Computed values

Within r2SCAN with HSE06 band edges, a Hf_Lu center in cubic Lu2O3 (site 8a: 0 0 0) (remark: further charges may be stable) is found to have a N_unpaired (q = +1) of 0.00 and a N_unpaired (q = 0) of 1.
A La_i center in barium lanthanum fluoride (Ba4La3F17) (P1, no. 1) was studied in r2SCAN with HSE06 band edges, where its N_unpaired (q = +3) equals 0.00, its N_unpaired (q = +2) equals 1 and its N_unpaired (q = +1) equals 2.
A Mn_Cd center in ordered CdTe0.75Se0.25 (R3m, no. 160) (site 3a: 0 0 0.74) was studied in r2SCAN+rVV10 with HSE06 band edges, where its N_unpaired (q = 0) equals 5.
A Li_Mg center in magnesium beryllium sulfide (MgBe2S3) (Cc, no. 9) was studied in r2SCAN with HSE06 band edges, where its N_unpaired (q = +1) equals 0.00, its N_unpaired (q = 0) equals 1 and its N_unpaired (q = -1) equals 0.00.
Within r2SCAN+rVV10 with HSE06 band edges, a V_H center in C19H13BrO3S (P-1, no. 2) (Wyckoff 2i, at 0.44 0.95 0.29 in direct coordinates) (remark: further charges may be stable) is found to have a N_unpaired (q = 0) of 1 and a N_unpaired (q = -1) of 0.00.
Within r2SCAN with HSE06 band edges, a V_Zn center in ordered Cd0.5Zn0.5S (Pmc21, no. 26) (remark: further charges may be stable) is found to have a N_unpaired (q = +2) of 0.00, a N_unpaired (q = -1) of 1 and a N_unpaired (q = -2) of 0.00.
O vacancy in BaAu2O4 (I41/a) was studied in r2SCAN with HSE06 band edges, where its N_unpaired (q = 0) equals 0.00, its N_unpaired (q = -1) equals 1 and its N_unpaired (q = -2) equals 0.00.
A V_O center in Li2Pt(IO3)6 (P3, no. 143) (Wyck. 3d, x/a = 0.22, y/b = 0.12, z/c = 0.22) was studied in r2SCAN with HSE06 band edges (remark: further charges may be stable), where its N_unpaired (q = +2) equals 0.00, its N_unpaired (q = +1) equals 1 and its N_unpaired (q = 0) equals 0.00.
An O_As center in barium magnesium arsenide (Ba2MgAs2) (Cmc21, no. 36) (site 4a: 0 0.17 0.71) was studied in r2SCAN+rVV10 with HSE06 band edges, where its N_unpaired (q = +1) equals 0.00 and its N_unpaired (q = 0) equals 1.
A V_Mg center in monoclinic MgWO4 was studied in r2SCAN with HSE06 band edges (remark: further charges may be stable), where its N_unpaired (q = +4) equals 0.00, its N_unpaired (q = +3) equals 1, its N_unpaired (q = +2) equals 2, its N_unpaired (q = -1) equals 1 and its N_unpaired (q = -2) equals 0.00.
Within r2SCAN with HSE06 band edges, a K_Ba center in Ba2P2TeO9 (P-1, no. 2) (Wyckoff 2i, at 0.37 0.81 0.42 in direct coordinates) (remark: further charges may be stable) is found to have a N_unpaired (q = 0) of 1 and a N_unpaired (q = -1) of 0.00.
A Mg_Ga center in inverse spinel MgGa2O4 (P4122, no. 91) (Wyckoff position 4b at (0.5, 0.24, 0)) was studied in r2SCAN with HSE06 band edges, where its N_unpaired (q = +1) equals 0.00, its N_unpaired (q = 0) equals 1 and its N_unpaired (q = -1) equals 0.00.
Within r2SCAN with HSE06 band edges, O vacancy in RbYO2 (R-3m) (remark: further charges may be stable) is found to have a N_unpaired (q = +2) of 0.00, a N_unpaired (q = +1) of 1 and a N_unpaired (q = 0) of 0.00.
Within r2SCAN with HSE06 band edges, a F_i center in orthorhombic YF3 is found to have a N_unpaired (q = +1) of 0.00, a N_unpaired (q = 0) of 1 and a N_unpaired (q = -1) of 0.00.
Within r2SCAN with HSE06 band edges, a C_O center in Hf2ON2 (I4/mmm, no. 139) is found to have a N_unpaired (q = +2) of 0.00, a N_unpaired (q = 0) of 2, a N_unpaired (q = -1) of 1 and a N_unpaired (q = -2) of 0.00.
A V_As center in anorpiment (As2S3) (Wyckoff 2i, at 0.06 0.14 0.33 in direct coordinates) was studied in r2SCAN+rVV10 with HSE06 band edges, where its N_unpaired (q = +1) equals 0.00, its N_unpaired (q = 0) equals 1, its N_unpaired (q = -1) equals 0.00 and its N_unpaired (q = -3) equals 0.00.